crystal & symmetry & case & theory & wavenumber of the lowest-lying optical phonon at the Brillouin zone centre (negative if imaginary) [cm^-1] \\
\hline
NaLiS$_2$ & P6$_3$/mmc, no. 194 & - & GGA-PBEsol & 24.07 \\
Ru$_3$Ni & P$\bar{6}$m2, no. 187 & - & PET-OMat-S (machine-learned potential) & 130.0 \\
H-LaBO3 & P21/m & - & GGA-PBE & 49.89 \\
Mg3ZnO4 & Pm-3m & +1.2% shear strain between [001] and [110] & PET-OMAD-S (machine-learned potential) & 188.6 \\
HfPtS$_4$ & P2/m, no. 10 & - & SevenNet-0+D3(BJ) (machine-learned potential) & 42.46 \\
Li$_2$BiNbSe$_6$ & P4/m, no. 83 & - & PET-OMat-S (machine-learned potential) & -197.3 \\
lithium bismuthate & R3c, no. 161 & on the lattice of LiNbO3 & DFT-LDA & 153.7 \\
AgSnN & P63mc & - & GGA-PBEsol & -41.63 \\